Simulation summary

1. Co2 In1 Sc6 in Immm: DFT (r2SCAN) compression modulus 74 GPa
2. Al10 Ru2 Y1 in Cmcm: DFT (r2SCAN) compression modulus 124 GPa
3. Bi1 Sc3 Se2 in C2/c: DFT (r2SCAN) compression modulus 76 GPa
4. LuGaBr in P-3m1: DFT (r2SCAN) compression modulus 26 GPa
5. Ag1 As3 Sn2 in Cc: r2SCAN+rVV10 compression modulus 59 GPa
6. dolomite CaMg(CO3)2: r2SCAN+rVV10 compression modulus 103 GPa; vs expt.: bulk modulus = 94.9 GPa (dolomite)
7. Ga1 In1 O7 Zn4 in P63/mmc: DFT (r2SCAN) compression modulus 164 GPa
8. B2 Cr1 V1 in Amm2: DFT (r2SCAN) compression modulus 303 GPa